We ran PBEsol on HSE06 geometries on an O_N-P_Si pair in β-Si3N4 (charge -1, spin 1/2, on the N site with 3 Si at a mean 1.73 Å, about C1 symmetry) (remark: this charge is never the stable one) and found that its net spin magnetization summed over all N sites is 0.34 electrons, its net spin magnetization summed over all O sites is 0.00 electrons, its net spin magnetization summed over all P sites is 0.53 electrons and its net spin magnetization summed over all Si sites is 0.13 electrons.